r²SCAN+rVV10 run on C10H10N2O3 in P-1 finished: number of electrons in occupied 2p states per C atom = 2.6, occupied C 2p band centre relative to the VBM = -5.17 eV, number of electrons in occupied 1s states per H atom = 0.6, occupied H 1s band centre relative to the VBM = -6.57 eV, number of electrons in occupied 2p states per O atom = 4.8, occupied O 2p band centre relative to the VBM = -3.28 eV
r2SCAN run on BaAg3In3 in Pmmn finished: closest Ag–In contact distance = 2.82 angstrom, closest Ba–Ag contact distance = 3.45 angstrom
r2SCAN run on Mg3NiIn in C2/m finished: mean Bader effective charge QB of Mg = 1.37 e, mean Bader effective charge QB of Ni = -2.98 e, mean Bader effective charge QB of In = -1.12 e
r2SCAN run on scandium hafnium arsenide (Sc3Hf5As8) in R-3m, no. 166 finished: Sc 3d projected DOS at the Fermi level (states/eV per Sc atom) = 0.47, Hf 5d projected DOS at the Fermi level (states/eV per Hf atom) = 0.74, As 4s projected DOS at the Fermi level (states/eV per As atom) = 0.008, As 4p projected DOS at the Fermi level (states/eV per As atom) = 0.10